Computed values

Task: estimate the r2SCAN result for VW (#11).
Answer: principal component of the electric field gradient at the vanadium site 0.87 ×10²¹ V/m², EFG asymmetry (V) 0.80, unsigned quadrupole coupling constant (QCC) of V 1.10 MHz, highest nuclear quadrupole resonance frequency of vanadium 0.219 MHz, principal component of the electric field gradient at the tungsten site -5.36 ×10²¹ V/m² and EFG asymmetry (W) 0.97